Computed values

HSE06 gives the (10-12) surface of Mg2CdO3 (P-3m1) (ending in Mg2CdO3 over Mg2CdO3, from the bulk band edges) an E_vac − E_VBM of 5.84 eV.

r2SCAN predicts that the monoclinic GaSi3C3N(1 0 -1) surface (No. 6) (C termination above Si, from the bulk band edges) has an electron affinity of 3.69 eV.

r2SCAN with HSE06 band edges gives a F vacancy in orthorhombic WZnO3F2 (No. 63) (growth conditions most conducive to defect formation) (remark: further charges may be stable) a ΔEf(q = +1) with the Fermi energy at the VBM of -2.94 eV, a ΔEf(q = 0) with the Fermi energy at the VBM of 1.49 eV and a ΔEf(q = -1) with the Fermi energy at the VBM of 6.58 eV.

r2SCAN gives the WC-type ZrSe(10-10) surface (Se termination above Zr) a vacuum work function of 4.53 eV.